Simulation summary

Task: estimate the r²SCAN result for a (11-20)-oriented surface of rhombohedral KTlO2 in R-3m (slab thickness = 5.2 Å).
Answer: electron affinity χ 2.93 eV

Task: estimate the r²SCAN result for a (11-20)-oriented surface of rhombohedral InBP2 in R3m (slab thickness = 3.6 Å).
Answer: electron affinity χ 4.17 eV

Q: What does HSEsol give for a sheet of trigonal TiP2O6F2 in P-3 (2L)?
A: The electron affinity χ is 4.78 eV.

Q: What does HSE06 give for a (001)-oriented surface of monoclinic Gd2SCl4 in C2/c (slab thickness = 3.4 Å)?
A: The electron affinity χ is 2.96 eV.

Q: What does LDA give for a (100)-oriented surface of tetragonal BaMgBiF in P4/nmm (slab thickness = 13.9 Å)?
A: The electron affinity χ is 2.69 eV.

Task: estimate the HSE06 result for a (100)-oriented surface of tetragonal SrYSe2F in P4/nmm (slab thickness = 8.1 Å).
Answer: electron affinity χ 3.44 eV

Q: What does r²SCAN give for the (010) surface of Pb4SnS4Se in Imm2 (8.9 Å film)?
A: The electron affinity χ is 3.44 eV.

Task: estimate the PBEsol result for a (110)-oriented surface of monoclinic Pb5STe4 in C2/m (slab thickness = 8.5 Å).
Answer: electron affinity χ 3.78 eV

Task: estimate the HSE03 result for the (11-20) surface of RbAlPH in P63mc (5.9 Å film).
Answer: electron affinity χ 2.20 eV

Task: estimate the r²SCAN result for a (11-20)-oriented surface of rhombohedral Cd5SSe3Te in R3m (slab thickness = 4.3 Å).
Answer: electron affinity χ 3.60 eV

Q: What does HISS give for a sheet of rhombohedral PbSnSe2 in R3m (thickness 1 layer) (remark: doubtful)?
A: The electron affinity χ is 5.06 eV.

Task: estimate the GAM result for a (001)-oriented surface of monoclinic GaAlP2 in P21/m (slab thickness = 12.9 Å).
Answer: electron affinity χ 3.59 eV

Task: estimate the WC result for the (11-20) surface of Ga2Al2BAs5 in R3m (7.8 Å film).
Answer: electron affinity χ 4.08 eV

Q: What does HSE06 give for the (110) surface of Rb3CoH6 in Fm-3m (11.9 Å film)?
A: The electron affinity χ is 1.29 eV.

Task: estimate the PBEsol result for a (010)-oriented surface of monoclinic SbGaS2Te in Cc (slab thickness = 13.9 Å).
Answer: electron affinity χ 4.21 eV

Q: What does optB88-vdW give for a sheet of monoclinic SnGeIn4Te8 in C2/m (2L)?
A: The electron affinity χ is 5.04 eV.